DFT results

When an ordered monolayer of the alcohol C10H5F17O (R-OH → RO* + H*, R = 1H,1H,2H,2H-perfluorodecyl, H* on a surface anion) on bare AlN(10-10) (2.16 molecules per nm², 1 per cell) is calculated with optB88-vdW on rev-vdW-DF2 geometries (remark: not checked against measurements), the energy of reaction per attached molecule starting from the unfunctionalised substrate and the gas (negative if downhill) is -4.52 eV.

We ran rev-vdW-DF2 on an ordered monolayer of the phosphonic acid C11H26NO3P (R-PO(OH)2 → RPO3H* + H*, R = 11-aminoundecyl, H* on a surface anion) on unmodified WO3(001) in the monoclinic phase (1.84 molecules/nm², 1 per cell) (remark: not checked against measurements; protons moved, so the layer isn't quite the equation's product) and found that its energy of reaction per attached molecule starting from the unfunctionalised substrate and the gas (negative if downhill) is -2.81 eV and its area-normalized reaction energy with respect to the uncoated substrate and the vapor (negative values favorable) is -5.2 eV/nm².

We ran r2SCAN+rVV10 on rev-vdW-DF2 geometries on an ordered monolayer of the carboxylic acid C7H6O2 (R-COOH → RCOO* + ½ H2, R = phenyl) on bare Rh(111) (3.22 molecules per nm², 1 per cell) (remark: not checked against measurements) and found that its energy of reaction per attached molecule starting from the unfunctionalised substrate and the gas (negative if downhill) is -1.30 eV and its substrate work function before coating is 5.25 eV.

When an ordered monolayer of the thiol C11H25NS (R-SH → RS* + H*, R = 11-aminoundecyl, H* on a surface anion) on uncovered (110) surface of SnO2 with the rutile structure (2.33 molecules/nm², 1 per cell) is calculated with r2SCAN+rVV10 on rev-vdW-DF2 geometries (remark: not checked against measurements; sensitive to the slab's thickness), the energy of reaction per attached molecule starting from the unfunctionalised substrate and the gas (negative if downhill) is -3.14 eV.